Computed values

HSE06 hybrid DFT gives Rb₂GaCl₇ (P2₁/m, no. 11) a calculated energy gap of 4.32 eV.